1. lanthanum gallium aluminum oxide La₈GaAl₇O₂₄ (R-3, no. 148), (11-20) face, against: InP: band alignment (HSE06, as a correction to r2SCAN) (remark: about 1.0 eV more on a face of like energy) barrier for electrons from InP by HSE06 2.30 eV
2. (20-1)-oriented yttrium oxyorthogermanate surface (C2/c, no. 15), against: InP: band alignment (HSE06, as a correction to r2SCAN) barrier for electrons from InP by HSE06 2.39 eV, barrier for holes from InP by HSE06 2.05 eV, limiting barrier from InP by HSE06 2.05 eV
3. (010)-oriented wolframite-type magnesium tungstate surface, atoms: as cut, against: InP: band alignment (HSE06, as a correction to r2SCAN+U) barrier for electrons from InP by HSE06 1.95 eV, barrier for holes from InP by HSE06 1.56 eV, limiting barrier from InP by HSE06 1.56 eV
4. Cu3VTe3Se (R3m), (11-20) surface, against: InP: band alignment (HSE06, as a correction to r2SCAN+rVV10) barrier for electrons from InP by HSE06 0.63 eV, barrier for holes from InP by HSE06 -0.99 eV, limiting barrier from InP by HSE06 -0.99 eV
5. (01-12)-oriented Ba₂LaSbO₆ surface (R-3, no. 148): band alignment (HSE06, as a correction to r2SCAN) barrier for electrons from InP by HSE06 4.72 eV, barrier for holes from InP by HSE06 -0.14 eV, limiting barrier from InP by HSE06 at the most stable face -0.14 eV
6. Y₂O₂(O₂) (C2/m, no. 12), (11-1) face: band alignment (HSE06, as a correction to r2SCAN) barrier for electrons from InP by HSE06 3.35 eV, barrier for holes from InP by HSE06 1.10 eV, limiting barrier from InP by HSE06 at the most stable face 1.10 eV
7. (100)-oriented barium metatantalate surface (Pbam, no. 55), against: InP: band alignment (HSE06, as a correction to r2SCAN) barrier for electrons from InP by HSE06 1.60 eV, barrier for holes from InP by HSE06 1.51 eV, limiting barrier from InP by HSE06 at the most stable face 1.51 eV
8. CaZrV2O8 (I-4m2), (100) surface: band alignment (HSE06, as a correction to r2SCAN) barrier for electrons from InP by HSE06 -0.44 eV, barrier for holes from InP by HSE06 3.07 eV, limiting barrier from InP by HSE06 at the most stable face -0.44 eV
9. lanthanum cobalt gallium oxide La₂CoGaO₆ (R-3, no. 148), (01-12) face, against: InP: band alignment (HSE06, as a correction to r2SCAN+rVV10) (remark: a learned potential puts a cut that couldn't be used 0.40 J/m² lower) barrier for electrons from InP by HSE06 2.79 eV, barrier for holes from InP by HSE06 -0.50 eV, limiting barrier from InP by HSE06 -0.50 eV
10. (100)-oriented perovskite lanthanum lutetium oxide surface: band alignment (HSE06, as a correction to r2SCAN) barrier for electrons from InP by HSE06 4.09 eV, barrier for holes from InP by HSE06 0.89 eV, limiting barrier from InP by HSE06 at the most stable face 0.89 eV
11. Ba3CrO6 (Cmc21), (110) surface: band alignment (HSE06, as a correction to r2SCAN) barrier for electrons from InP by HSE06 1.78 eV, barrier for holes from InP by HSE06 -1.28 eV, limiting barrier from InP by HSE06 at the most stable face -1.28 eV
12. BaBe2Si2O7 (Pmn21), (010) surface: band alignment (HSE06, as a correction to r2SCAN) (remark: about 0.6 eV more on a face of like energy) barrier for electrons from InP by HSE06 4.10 eV
13. Ca2SbH (P4/nmm), (001) surface, against: InP: band alignment (HSE06, as a correction to r2SCAN+rVV10) barrier for electrons from InP by HSE06 1.84 eV, barrier for holes from InP by HSE06 -2.26 eV, limiting barrier from InP by HSE06 -2.26 eV
14. CsGdHgTe3 (Cmcm), (100) surface, against: InP: band alignment (HSE06, as a correction to r2SCAN+rVV10) (remark: a learned potential puts a cut that couldn't be used 0.06 J/m² lower) barrier for electrons from InP by HSE06 1.97 eV, barrier for holes from InP by HSE06 -1.66 eV, limiting barrier from InP by HSE06 -1.66 eV
15. calcium molybdenum oxide Ca₃Mo₂O₇ (Cmc2₁, no. 36), (100) face: band alignment (HSE06, as a correction to r2SCAN) barrier for electrons from InP by HSE06 2.92 eV, barrier for holes from InP by HSE06 -2.73 eV, limiting barrier from InP by HSE06 at the most stable face -2.73 eV
16. copper vanadium oxide Cu₃VO₆ (Cmc2₁, no. 36), (130) face: band alignment (HSE06, as a correction to r2SCAN) barrier for electrons from InP by HSE06 -2.00 eV, barrier for holes from InP by HSE06 2.85 eV, limiting barrier from InP by HSE06 at the most stable face -2.00 eV
17. rynersonite (calcium metatantalate), (201) face, against: InP: band alignment (HSE06, as a correction to r2SCAN) barrier for electrons from InP by HSE06 1.80 eV, barrier for holes from InP by HSE06 1.96 eV, limiting barrier from InP by HSE06 at the most stable face 1.80 eV
18. (100)-oriented gadolinium scandate surface (Pnma, no. 62): band alignment (HSE06, as a correction to r2SCAN) (remark: edges about 0.3 eV deeper on a face of like energy) barrier for electrons from InP by HSE06 3.34 eV, barrier for holes from InP by HSE06 1.49 eV, limiting barrier from InP by HSE06 at the most stable face 1.49 eV